Calculated properties

HISS run on monoclinic HfO2 (space group P21/c), Cu on Hf's site, net spin 2 μB at charge -1 and 1 μB at charge -2, in a metastable form at charge -2 (remark: the spin is unsure; the host also self-traps holes; such barriers missed their lab check, and real ones can be far lower) finished: activation barrier for capture of a hole at charge -2, Marcus model = 0.19 eV
HISS run on c-Si, v_Si-v_Si pair, total magnetization (μB): 0 for q = 0, 1 for q = -1 (remark: may be a broken-symmetry spin state; the spin is unsure; the carrier moves to other atoms on the way, and a lower barrier may exist; the carrier changes its orbital on the way; such barriers missed their lab check, and real ones can be far lower) finished: Marcus barrier for electron capture in charge state 0 = 0.03 eV
DD-r2SCAN run on β-Si3N4 (space group P63/m), Fe on Si's site, net spin 4 μB at charge 0 and 5 μB at charge -1 (remark: the spin is unsure; may be a broken-symmetry spin state; such barriers missed their lab check, and real ones can be far lower) finished: activation barrier for capture of a hole at charge -1, Marcus model = 0.07 eV
HSE run on wurtzite GaN, W_i, total magnetization (μB): 1 for q = +5, 0 for q = +4 (remark: an unsure charge correction; such barriers missed their lab check, and real ones can be far lower) finished: Marcus barrier for electron capture in charge state +5 = 1.82 eV, classical thermal barrier for hole capture from the 1D configuration-coordinate model, starting charge state +4 = 0.04 eV, activation barrier for capture of a hole at charge +4, Marcus model = 0.04 eV
HSE run on 4H-SiC, Be_C, at the k site of C, total magnetic moment 1 μ_B for q = +3 and 0 μ_B for q = +2 (remark: it has rearranged away from the named sites; such barriers missed their lab check, and real ones can be far lower) finished: Marcus barrier for electron capture in charge state +3 = 1.07 eV, classical thermal barrier for hole capture from the 1D configuration-coordinate model, starting charge state +2 = 0.01 eV, activation barrier for capture of a hole at charge +2, Marcus model = 0.00 eV
r²SCAN run on alpha-quartz SiO2 (space group P3221), Os_Si, total magnetic moment 0 μB for q = 0 and 1 μB for q = -1, metastable configuration at q = -1 (remark: the spin is unsure; a lower electronic state was found; the carrier changes its orbital on the way; a real capture probably passes through an excited state; such barriers missed their lab check, and real ones can be far lower) finished: Marcus barrier for electron capture in charge state 0 = 0.04 eV, activation barrier for capture of a hole at charge -1, Marcus model = 0.96 eV
DD-r2SCAN run on beta-Ga2O3 (space group C2/m), Te_O, O site with 3 Ga ligands, mean bond length 1.91 Å, net spin moment 1 μB when the charge is +1 and 0 μB when it is 0 (remark: one charge is never the lowest (negative U); the host also self-traps holes; such barriers missed their lab check, and real ones can be far lower) finished: activation barrier for capture of a hole at charge 0, Marcus model = 0.68 eV